Computed values

crystal  space group  method  result
Ti8MgO16  P1  r2SCAN+U  electron density of states mass 2.7 m_e; effective density of conduction states at 300 K 1.1e+20 per cm³; distance to the next conduction band of its spin 0.17 eV; distance to the conduction bottom of the other spin 0.07 eV; hole mass 4.7 m_e; hole density of states mass 3.3 m_e
SrNb2O6  P-31m  r2SCAN meta-GGA  electron density of states mass 14 m_e; effective density of conduction states at 300 K 1.4e+21 per cm³; distance to the next conduction band 0.00 eV; hole mass 2.7 m_e; hole density of states mass 7.8 m_e; effective density of valence states at 300 K 5.4e+20 per cm³
TiPuKO5  C2/c  r2SCAN meta-GGA  electron density of states mass 11 m_e; effective density of conduction states at 300 K 9.4e+20 per cm³; distance to the next conduction band of its spin 0.00 eV; distance to the conduction bottom of the other spin 0.50 eV; hole mass 3.4 m_e; hole density of states mass 2.4 m_e
C16H7CuN9  P-1  r2SCAN+rVV10  electron density of states mass 17 m_e; effective density of conduction states at 300 K 1.7e+21 per cm³; distance to the next conduction band of its spin 0.00 eV; distance to the conduction bottom of the other spin 1.24 eV; hole mass 7.5 m_e; hole density of states mass 4.5 m_e
VAlKBr6  P-31c  r2SCAN+U+rVV10  electron density of states mass 0.66 m_e; effective density of conduction states at 300 K 1.3e+19 per cm³; distance to the next conduction band of its spin 0.09 eV; hole mass 15 m_e; hole density of states mass 12 m_e; effective density of valence states at 300 K 1e+21 per cm³
CuCoSnS4  Imma  r2SCAN meta-GGA  electron density of states mass 1.8 m_e; effective density of conduction states at 300 K 5.8e+19 per cm³; distance to the next conduction band 0.00 eV; hole mass 1.6 m_e; hole density of states mass 3.2 m_e; effective density of valence states at 300 K 1.4e+20 per cm³
LiSc5S8  F-43m  r2SCAN meta-GGA  electron density of states mass 1.1 m_e; effective density of conduction states at 300 K 3e+19 per cm³; distance to the next conduction band 0.00 eV; hole mass 1.7 m_e; hole density of states mass 3.6 m_e; effective density of valence states at 300 K 1.7e+20 per cm³
CrNiAgF6  P-31c  r2SCAN+U  electron density of states mass 3.2 m_e; effective density of conduction states at 300 K 1.4e+20 per cm³; distance to the next conduction band of its spin 0.10 eV; distance to the conduction bottom of the other spin 0.43 eV; hole mass 9.9 m_e; hole density of states mass 12 m_e
VK2Br4Cl2  C2/m  r2SCAN+U+rVV10  electron density of states mass 3.6 m_e; effective density of conduction states at 300 K 1.7e+20 per cm³; distance to the next conduction band of its spin 0.05 eV; hole mass 1.3 m_e; hole density of states mass 2.1 m_e; effective density of valence states at 300 K 7.8e+19 per cm³
IrF4  P212121  r2SCAN meta-GGA  electron density of states mass 5.9 m_e; effective density of conduction states at 300 K 3.6e+20 per cm³; distance to the next conduction band of its spin 0.00 eV; distance to the conduction bottom of the other spin 1.30 eV; hole mass 16 m_e; hole density of states mass 15 m_e
Cu2GeO3  Cc  r2SCAN meta-GGA  electron density of states mass 0.73 m_e; effective density of conduction states at 300 K 1.6e+19 per cm³; distance to the next conduction band 3.09 eV; hole mass 4.2 m_e; hole density of states mass 7.5 m_e; effective density of valence states at 300 K 5.1e+20 per cm³
AcSr2SbO6  P21/c  r2SCAN meta-GGA  electron density of states mass 0.40 m_e; effective density of conduction states at 300 K 6.3e+18 per cm³; distance to the next conduction band 0.25 eV; hole mass 2.3 m_e; hole density of states mass 2.7 m_e; effective density of valence states at 300 K 1.1e+20 per cm³